Calculated properties

Compound & Space group & System & Method & Remark & Substitutional energy [eV] \\
\hline
Hf3C2Si & P63/mmc & Mo substituting for Hf (3-fold site), 1 in 18 & PET-MAD-S 1.6 (machine-learned potential) & - & 0.85 \\
InScS$_3$ & Cc, No. 9 & substitutional chlorine on the sulfur site (next to 2 In and 1 Sc), on 1 of 18 sublattice sites & DFT-LDA & doubtful: it includes the strain energy of another functional's geometry & 0.09 \\
moissanite-6H (carborundum) & - & substitutional copper on the silicon site (site 1 of 3), on 1 of 24 sublattice sites & r2SCAN+rVV10 & - & 5.08 \\
CoRhMnSi & F-43m, No. 216 & substitutional gallium on the cobalt site, on 1 of 8 sublattice sites & r2SCAN meta-GGA & doubtful & 1.62 \\
TlRbI$_2$ & R3m, No. 160 & substitutional cadmium on the thallium site, on 1 of 7 sublattice sites & DFT-LDA & doubtful: it includes the strain energy of another functional's geometry & 1.55 \\
IrSr$_6$Ba$_8$ & R-3, No. 148 & substitutional lanthanum on the barium site (12-fold site), on 1 of 16 sublattice sites & r2SCAN meta-GGA & - & 0.85 \\
L12 SnPt$_3$ & Pm-3m, No. 221 & substitutional nickel on the tin site, on 1 of 8 sublattice sites & r2SCAN+rVV10 & - & 1.71 \\
SnCuAg & F-43m, No. 216 & substitutional lead on the silver site, on 1 of 8 sublattice sites & PET-OMAD-S (machine-learned potential) & - & 0.14 \\
anti-CdI2-type Ti2O & P-3m1 & H substituting for O, 1 in 9 & r2SCAN meta-GGA & - & 5.20 \\
Nb$_2$Hf$_2$S$_7$Te & Cm, No. 8 & substitutional nitrogen on the sulfur site (site 2 of 7), on 1 of 14 sublattice sites & MACE-MPA-0 (machine-learned potential) & doubtful: it includes the strain energy of another functional's geometry & 0.49 \\
WAl5 & P6322 & Y substituting for W, 1 in 8 & PET-OMAD-S (machine-learned potential) & - & 0.94 \\
Ga$_2$CrNb$_6$ & P31m, No. 157 & substitutional cadmium on the gallium site, on 1 of 6 sublattice sites & OFR2 & doubtful: it includes the strain energy of another functional's geometry & 2.10 \\